Formula  Symmetry  Method  Result
ordered La₃In₀.₅Ga₀.₅  #123  GGA-PBEsol  logarithmically averaged phonon energy ħω_log 7.0 meV; defect-free London length λ_L 85 nm; clean-limit coherence length 11 nm; superconducting gap variation over the Fermi surface 20 %; twice the first moment of the Eliashberg function α²F(ω) 110 meV²
Pd2 Sb1 Zn1  #225  GGA-PBEsol  logarithmically averaged phonon energy ħω_log 6.7 meV; defect-free London length λ_L 43 nm; clean-limit coherence length 316 nm; superconducting gap variation over the Fermi surface 60 %; twice the first moment of the Eliashberg function α²F(ω) 65 meV²
Al1 Ge1 Na1  #129  GGA-PBEsol  logarithmically averaged phonon energy ħω_log 12.8 meV; defect-free London length λ_L 122 nm; clean-limit coherence length 2327 nm; twice the first moment of the Eliashberg function α²F(ω) 124 meV²
hexagonal ReB₂  -  GGA-PBEsol  logarithmically averaged phonon energy ħω_log 34.9 meV; twice the first moment of the Eliashberg function α²F(ω) 569 meV²
Au1 Ba1 Ra1  #160  GGA-PBEsol  logarithmically averaged phonon energy ħω_log 4.9 meV; twice the first moment of the Eliashberg function α²F(ω) 12 meV²
C1 Sc2 Tl2  #164  GGA-PBEsol  logarithmically averaged phonon energy ħω_log 16.5 meV; twice the first moment of the Eliashberg function α²F(ω) 286 meV²
Bi1 Pt1 Te1  #156  GGA-PBEsol  logarithmically averaged phonon energy ħω_log 7.3 meV; defect-free London length λ_L 42 nm; clean-limit coherence length 749 nm; superconducting gap variation over the Fermi surface 46 %; twice the first moment of the Eliashberg function α²F(ω) 61 meV²
Au2 Cd1 Zr1  #225  GGA-PBEsol  logarithmically averaged phonon energy ħω_log 6.6 meV; defect-free London length λ_L 47 nm; clean-limit coherence length 1260 nm; twice the first moment of the Eliashberg function α²F(ω) 50 meV²